Simulation summary

Formula  Case  Functional  Remark  Result
amorphous SiO2 with 1.4 free OH per nm²  etch step (*O)SiF3 + HF(g) + NH3(g) → *OH + NH3(g) + SiF4(g) (HF breaking the last Si-O back bond, with NH3 as the proton's relay; once the site has reacted with 2 HF), at the Si that starts bonded to F at 1.56, F at 1.57, F at 1.58 and O at 1.59 Å, whose 1.59 Å bond breaks, 1.45 nm² cell  HSE06-D3(BJ)//r²SCAN+rVV10  not checked against measurements; one patch of a glass that a learned potential made; one site of one small amorphous model; the surface is metastable, as it has a lower form  energy of co-adsorption of both molecules prior to reaction (exothermic negative) -1.16 eV; E(separated products) − E(separated reactants) 0.03 eV; energy of the separated products relative to the separated reactants for the best site found -0.04 eV; energy of reaction from infinitely separated reactants to surface-bound products prior to desorption -1.08 eV; total desorption energy of the two gaseous products 1.12 eV
Si0.5Ge0.5(100)-(2×1), with one H on each dimer atom  etch step (*Si)GeF3 + HF(g) + H2O(g) → *SiH + GeF4(g) + H2O(g) (HF breaking the last Ge-Si back bond, with H2O as the proton's relay; once the site has reacted with 2 HF), at the Ge that starts bonded to F at 1.73, F at 1.75, F at 1.75 and Si at 2.39 Å, whose 2.39 Å bond breaks, 1.22 nm² cell  HSE06-D3(BJ)//r²SCAN+rVV10 with a ωB97M-V cluster correction  not checked against measurements; one random arrangement of the alloy  energy of co-adsorption of both molecules prior to reaction (exothermic negative) -0.88 eV
β-Si3N4(0001) with 6.0 NH2 and 6.0 NH per nm²  etch step (*N)Si(OH)3 + H2O(g) + H2O(g) → *NH + H2O(g) + Si(OH)4(g) (H2O breaking the last Si-N back bond, with a second H2O as the proton's relay; once the site has reacted with 2 H2O), 1.50 nm² cell  RPBE//r²SCAN+rVV10  not checked against measurements  energy of co-adsorption of both molecules prior to reaction (exothermic negative) -0.50 eV; E(separated products) − E(separated reactants) -0.89 eV; energy of reaction from infinitely separated reactants to surface-bound products prior to desorption -1.06 eV; total desorption energy of the two gaseous products 0.18 eV